Calculated properties

Cs₃PCl₇ (P4/mbm); r²SCAN+rVV10; cell volume per atom 30.9 Å³ per atom
BaRh₂Sn (Pmmn); r2SCAN; imaginary part of the interband dielectric function at 0.5 eV 53; imaginary part of the interband dielectric function at 0.75 eV 31; imaginary part of the interband dielectric function at 1 eV 23; imaginary part of the interband dielectric function at 1.25 eV 17; imaginary part of the interband dielectric function at 1.5 eV 17; imaginary part of the interband dielectric function at 2 eV 15
LaAgSe₂ (P2₁2₁2₁); r²SCAN+rVV10 shifted to the HSE06 gap; refractive index in the long-wavelength limit 2.69; electronic part of the relative permittivity (εel) 7.22; refractive index n (λ = 589 nm) 2.97; Δn(λ → ∞) 0.119; birefringence value (Δn) at λ = 589 nm 0.155; photon energy at which the direct absorption coefficient reaches 1 μm⁻¹ 2.68 eV
ZrPtAl2 (Pnma); r2SCAN; ε′(633 nm) 7.7; dielectric loss factor ε″ at 633 nm wavelength 27
HfZr2Pd2 (P4/mbm); r2SCAN; occupation n_5d per Hf atom 2.9; centre of gravity of the occupied Hf 5d states with respect to the Fermi energy -1.59 eV; occupation n_4d per Zr atom 3.0; centre of gravity of the occupied Zr 4d states with respect to the Fermi energy -2.13 eV; occupation n_4d per Pd atom 9.1; centre of gravity of the occupied Pd 4d states with respect to the Fermi energy -3.99 eV
Co3Mn5O16 (Cm); r²SCAN+U; effective hole mass along a direction 2° from the a axis 3.4 mₑ; hole eff. mass (b direction) 6.0 mₑ; hole eff. mass (2° from ab-plane normal) 35 mₑ
MnAmTeO6 (C2/c); r²SCAN+U; magnitude of ms(Mn) with SOC 3.43 Bohr magnetons; magnitude of ms(Am) with SOC 5.22 Bohr magnetons; net spin moment with SOC 9.85 μB per formula unit
Fe₂Co (I4/mmm); r2SCAN; μ_0M_s 2.51 T; spin polarization at the Fermi level -14 %; vs expt.: Fe2Co (phase not stated): saturation magnetisation = 2.43 T (298 K, saturation induction, approximate composition)
CaYCuZn (P4mm); r2SCAN; Vzz at the Cu nucleus -1.63 ×10²¹ V/m²; ηQ(Cu) 0.00; Cu quadrupolar coupling constant CQ (absolute value) 8.67 MHz; highest pure quadrupole resonance frequency of copper 4.33 MHz; Vzz at the Zn nucleus -0.17 ×10²¹ V/m²; ηQ(Zn) 0.00
BaSr₂LaIn₄ (R3̄m); r2SCAN; imaginary part of the interband dielectric function at 3 eV 6.2; imaginary part of the interband dielectric function at 5 eV 4.5
ZrMnAs (I4/mmm); r2SCAN; occupation n_4p per As atom 3.9; centre of gravity of the occupied As 4p states with respect to the Fermi energy -4.61 eV
Sr₃Ag₄Zn₂ (C2/m); r2SCAN; mean Sr Bader volume 20.8 Å³; mean Ag Bader volume 31.0 Å³; mean Zn Bader volume 24.9 Å³
Li2SO4 (Cmcm); r²SCAN shifted to the HSE06 gap; photon energy at which the direct absorption coefficient reaches 1 μm⁻¹ 9.36 eV; calculated E_onset − Eg 1.05 eV; photon energy at which the direct absorption coefficient reaches 10 μm⁻¹ 10.10 eV; direct absorption coefficient at 589 nm 0.00 per μm; ideal solar cell efficiency η (thickness L = 0.5 μm, direct absorption) 0.0 %
MnScInS₃ (Pnma); r2SCAN; electron effective mass along b 0.45 mₑ; electron effective mass along [100] 1.7 mₑ; electron effective mass along [001] 10 mₑ
La₃Mg (C2/m); r2SCAN; La–La nearest-neighbor distance 3.45 Å; nearest-neighbour La–Mg distance 3.49 Å
ordered Cs₀.₅K₁.₅ZnH₄ (P3̄m1); r²SCAN shifted to the HSE06 gap; n(E ⊥ c) at 589 nm 1.69; nc(589 nm) 1.73